Simulation summary

hexagonal BN, pair made of Al at the B position and O at the N position, at the measured lattice, charge -1, atom: B with 2 N at 1.42 to 1.44 Å and 1 O at 1.43 Å, 1.4 Å from the defect / PBEsol ΔSCF on r²SCAN geometries (remark: such values missed their lab check, which had only other elements; less sure, as charge may have moved towards the hole) / B 1s core-electron binding energy shift (ΔCEBE) relative to the pristine lattice 0.40 eV
clean α-Al₂O₃(0001) surface, B atom (bonded to 3 H, and to O of the surface) of intact adsorbed BH3, at a coverage of 0.73/nm² / PBEsol ΔSCF on r²SCAN+rVV10 geometries (remark: not checked against measurements) / B 1s binding energy shift relative to B bonded to 3 H in gas-phase BH₃ -3.28 eV